Simulation summary

[r2SCAN] LiGa₂Al in No. 123, (311) face: work function Φ = 4.07 eV
[r2SCAN+rVV10] Ba₂SnSbO₆ in No. 225, (210) face: work function Φ = 2.51 eV
[r2SCAN] Ta₅Mo₄B₂ in No. 65, (170) face: work function Φ = 4.52 eV
[r2SCAN+rVV10] Sr2BiF2 in I4/mmm, (114) surface: work function Φ = 2.88 eV
[r2SCAN+rVV10] AcMgSb₂ in No. 57, (110) face: work function Φ = 4.05 eV
[r2SCAN] SrPd₂Al₂ in No. 129, (100) face: work function Φ = 3.64 eV
[r2SCAN+rVV10] Ba₃La₂Te₁₀ in No. 139, (110) face: work function Φ = 4.34 eV
[r2SCAN] AgGe2SbTe4 in R-3m, (0001) surface: work function Φ = 4.07 eV
[PBEsol] A15 Mo₃Ge, (310) face: work function Φ = 4.42 eV
[r2SCAN+rVV10] La2BiTe3 in P-4m2, (110) surface: work function Φ = 3.97 eV
[r2SCAN] LaIr₂B₂ in No. 70, (110) face: work function Φ = 3.80 eV
[r2SCAN+rVV10] YRu₂Si₂ in No. 139, (001) face: work function Φ = 2.48 eV
[r2SCAN+rVV10] W₂B₃ in No. 166, (10-17) face: work function Φ = 4.51 eV
[r2SCAN+rVV10] Ca₂PtInGaAs₃ in No. 187, (11-23) face: work function Φ = 4.17 eV
[r2SCAN] Ti₅Ge₂N₈ in No. 65, (210) face: work function Φ = 3.47 eV
[r2SCAN] Mg₂Hg in No. 129, (001) face: work function Φ = 3.82 eV
[r2SCAN] ReB3 in P-3m1, (11-20) surface: work function Φ = 5.12 eV
[r2SCAN] Mo₄TcGeB₂ in No. 140, (001) face: work function Φ = 4.54 eV
[r2SCAN] Nb₆InSb in No. 200, (201) face: work function Φ = 4.12 eV
[r2SCAN] Ta₇Mo₂Ga₃ in No. 131, (116) face: work function Φ = 3.98 eV
[r2SCAN] LiCuAl₄ in No. 123, (115) face: work function Φ = 4.09 eV
[r2SCAN] Lu₄Sc₉Si₂S₁₁ in No. 2, (-212) face: work function Φ = 2.82 eV
[r2SCAN] BaPt₅ in No. 191, (11-20) face: work function Φ = 4.23 eV
[r2SCAN] scandium digermanide (ScGe₂) in No. 63, (130) face: work function Φ = 4.18 eV